| formula | symmetry | functional | remark | CBM effective mass [mₑ] |
|---|---|---|---|---|
| Sn2BiNbO6 | Amm2 | GGA-PBEsol | doubtful | 0.82 |